Simulation summary

Within r²SCAN+SOC, Nb3V2CN4 [P3m1] is found to have a density of states within about 0.4 eV of the Fermi energy of 0.380 states/eV per atom.

Within PBEsol+D3, triclinic Cd2 Hg1 S4 Zn1 [P1] is found to have a calculated largest Eg near the Fermi energy of 0.781 eV and a calculated occupied-unoccupied gap of 0.781 eV.

Within HSE06, a tetragonal C5 Hf4 Zr1(110) slab [I4/m] (20.7 Å film) (remark: doubtful: it includes the strain energy of another functional's geometry) is found to have a surface energy γ of 2.8 J/m^2.

a beta2-Na2ThF6(10-10) slab (10.4 Å film) was studied in HSE06, where its conduction band minimum below the vacuum level equals 0.9 eV.